r2SCAN gives LiTbCu$_2$P$_2$ in P$\bar{3}$m1 an elastic tensor component C$_{11}$ of 239 GPa, an elastic tensor component C$_{12}$ of 60.8 GPa, an elastic tensor component C$_{13}$ of 41.2 GPa, an elastic tensor component C$_{33}$ of 129 GPa, an elastic tensor component C$_{44}$ of 53.3 GPa and an elastic tensor component C$_{14}$ of -29.2 GPa.

r²SCAN+rVV10 predicts that Y$_2$CuSb$_4$ in P$\bar{4}$m2 has a bulk modulus B$_0$ of 75 GPa.

r2SCAN gives BaRhAuP in P4/nmm an ε′(633 nm) of -1.1 and an imaginary part of the dielectric constant at a wavelength of 633 nm of 8.9.

r²SCAN+rVV10 gives Br6 Gd1 Tl3 in C2, no. 5 a shortest Gd–Br distance of 2.82 Å and a shortest Tl–Br distance of 3.22 Å.

r2SCAN gives LiLa$_2$HfS$_5$ in Cmc2$_1$ a calculated fundamental gap including spin–orbit effects of 0.00 eV.

r2SCAN predicts that MoPt$_3$ in I4/mmm has a σ$_{abs}$/V for a small spherical nanoparticle in water at λ = 400–700 nm of 6.8 μm²/μm³ and a σ$_{abs}$/V for a small spherical nanoparticle in water at λ = 700–1350 nm of 2.9 μm²/μm³.

r2SCAN predicts that AgPdGaO$_4$ in Imma has an average Bader volume of Ag of 18.6 Å^3, an average Bader volume of Pd of 11.9 Å^3, an average Bader volume of Ga of 7.4 Å^3 and an average Bader volume of O of 11.3 Å^3.

r2SCAN predicts that MgZr2Co2 in P4/mbm has a mean imaginary dielectric constant ε₂ due to interband transitions at wavelengths of 800 to 2500 nm of 40.